{"compound": "chlorinated m-HfO2(-111) (2.3 terminal Cl/nm², 6.9 bridging Cl/nm²)", "system": "tetrakis(ethylmethylamido)hafnium adsorbed, 1.31 nm² cell, gas at 10 Pa", "method": "transition-state theory on rev-vdW-DF2//r2SCAN+rVV10", "remark": "not checked against measurements; includes the strain of a crowded layer", "log₁₀ of the equilibrium fractional surface coverage of the undissociated molecule at 250 °C, reactions excluded": -9.2}
{"compound": "(110)-oriented W with a (2×1) superstructure of O in threefold hollows (one O per two surface W atoms)", "system": "reaction RuCp2 → C10H9Ru* + H* (by C-H scission, on the surface's metal atoms; RuCp2 = bis(cyclopentadienyl)ruthenium), 1.13 nm² cell", "method": "r2SCAN+rVV10", "remark": "not checked against measurements", "ΔE_rxn (separated reactants → adsorbed products) [eV]": -1.14}
{"compound": "clean Pt(111)", "system": "H2 adsorbed on a full inhibitor layer of acetic acid (bound by AcOH → C2H3O2* + ½ H2; 7.2 per nm²), 1.67 nm² cell", "method": "RPBE//r2SCAN+rVV10", "remark": "r2SCAN+rVV10 missed its lab check on layers' densities and losses; a bond of the adsorbed molecule is much longer than in the gas", "E_ads of the molecule (negative = bound) [eV]": 0.54}
{"compound": "clean Cu(111)", "system": "tricarbonyl(1,3-cyclohexadiene)ruthenium adsorbed on a full inhibitor layer of acetylacetone (enol) (bound by Hacac → C5H7O2* + ½ H2; 2.7 per nm²), less one molecule per cell,, 1.48 nm² cell", "method": "transition-state theory on r2SCAN+rVV10", "remark": "not checked against measurements; the inhibitors move aside, over an unknown barrier; with estimated vibrations", "Arrhenius activation energy of molecular desorption at 250 °C [eV]": 1.30, "log10(A_des / s⁻¹) for molecular desorption at 250 °C": 17.1, "log10 of the rate constant for non-dissociative desorption in s⁻¹ at 150 °C": 1.6, "log10 of the rate constant for non-dissociative desorption in s⁻¹ at 250 °C": 4.5, "log10 of the rate constant for non-dissociative desorption in s⁻¹ at 350 °C": 6.5}
{"compound": "pristine TiN(100)", "system": "tricarbonyl(trimethylenemethane)ruthenium adsorbed on a full inhibitor layer of acetone (bound by acetone → C3H5O* + ½ H2; 3.4 per nm²), less one molecule per cell,, 1.78 nm² cell", "method": "transition-state theory on rev-vdW-DF2//r2SCAN+rVV10", "remark": "not checked against measurements; with estimated vibrations", "log10 of the rate constant for non-dissociative desorption in s⁻¹ at 150 °C": 11.6}
{"compound": "bare Ru(0001)", "system": "HfCl4 adsorbed on a full inhibitor layer of butyltrihydroxysilane (bound by Si(nBu)(OH)3 → SiC4H11O3* + ½ H2; 5.1 per nm²), less one molecule per cell,, 1.57 nm² cell", "method": "r2SCAN+rVV10", "remark": "it binds more strongly between the inhibitors; the reference layer relaxed to a lower form", "closest Hf···H contact, Hf of the molecule to H of an inhibitor [Å]": 2.81, "vertical distance of the precursor's Hf above the undisturbed layer's highest heavy atom [Å]": 1.3, "net QTAIM (Bader) charge of the adsorbed species [e]": 0.00}
{"compound": "native-oxide model for ruthenium consisting of a disordered RuO2 layer on Ru(0001) with 3.8 OH per square nanometre", "system": "reaction [C6H5N]H* + Ru(EtCp)2 → [C6H5N]Ru(EtCp)* + EtCpH (Ru(EtCp)2 = bis(ethylcyclopentadienyl)ruthenium) at a full inhibitor layer of aniline (bound by aniline + OH* → C6H6N* + H2O; 3.8 per nm²), less one molecule per cell,, 1.57 nm² cell", "method": "r2SCAN+rVV10", "remark": "not checked against measurements; its electronic state is in doubt; one patch of a glass that a learned potential made", "ΔE_rxn (separated reactants → adsorbed products) [eV]": 1.01, "reaction energy from the separated reactants to the separated products [eV]": 0.93}
{"compound": "SiO2(101) (α-cristobalite, 4.9 surface Cl/nm²)", "system": "reaction RuO4 → RuO4 (which only trades O with the surface, and is left with no bond to it), 1.63 nm² cell", "method": "HSE06-D3(BJ)//r2SCAN+rVV10", "remark": "r2SCAN+rVV10 missed its lab check on barriers; its electronic state is in doubt", "activation energy Ea referenced to the adsorbed state [eV]": 2.91, "apparent activation energy relative to the separated reactants [eV]": 2.47}
{"compound": "clean (001) surface of C54-TiSi2", "system": "reaction C2H3O2* + H2O → AcOH + OH* at a full inhibitor layer of acetic acid (bound by AcOH → C2H3O2* + H*; 3.2 per nm²), 1.57 nm² cell, gas at 10 Pa", "method": "transition-state theory on r2SCAN+rVV10", "remark": "this method missed its lab check on layers' densities and losses; includes a rearrangement of the surface; the slab has a lower form", "activation energy for reaction out of the adsorbed state from the Arrhenius equation at 250 °C [eV]": 0.58, "log10 of the pre-exponential factor for the reaction from the adsorbed state in s⁻¹ at 250 °C": 12.5, "log10[k(250 °C)/s⁻¹] for the adsorbed precursor state reacting": 6.9}
{"compound": "amorphous Al2O3 with 7.2 OH per nm²", "system": "reaction acetone → acetone* (bound by its C and its O, with one of the surface's OH pulled off it and onto the C in the product's settled form), 1.11 nm² cell", "method": "optB88-vdW//r2SCAN+rVV10", "remark": "not checked against measurements; one patch of a glass that a learned potential made; the slab has a lower form", "reaction energy from the separated reactants to the adsorbed products, with the surface annealed [eV]": -0.77}
{"compound": "non-crystalline Si3N4 with areal densities of 4.3 F and 4.3 NH per square nanometre", "system": "reaction N-H* + Hf(NEtMe)4 → N-Hf(NEtMe)3* + HNEtMe (Hf(NEtMe)4 = tetrakis(ethylmethylamido)hafnium), 1.16 nm² cell, gas at 10 Pa", "method": "transition-state theory on ωB97M-V//r2SCAN+rVV10", "remark": "r2SCAN+rVV10 missed its lab check on sticking probabilities; crowded by its periodic images; its edge-sharing tetrahedra may be unusually reactive; one patch of a glass that a learned potential made; the slab has a lower form; with estimated vibrations", "activation energy for reaction out of the adsorbed state from the Arrhenius equation at 250 °C [eV]": 0.71, "log10[k(250 °C)/s⁻¹] for the adsorbed precursor state reacting": 6.7, "log10 of the reverse rate constant in s⁻¹ at 250 °C": 2.2, "decadic logarithm of the reaction probability per incident molecule at 250 °C": -1.9}
{"compound": "clean Mo(110)", "system": "(cyclopentadienyl)indium adsorbed on a full inhibitor layer of (dimethylamino)trimethylsilane (bound by SiMe3(NMe2) → SiC5H14N* + ½ H2; 2.0 per nm²), less one molecule per cell,, 1.54 nm² cell", "method": "r2SCAN+rVV10", "nearest-neighbor distance from the molecule's In to surface Mo [Å]": 2.67, "vertical distance of the precursor's In above the undisturbed layer's highest heavy atom [Å]": -2.5, "net QTAIM (Bader) charge of the adsorbed species [e]": -0.81}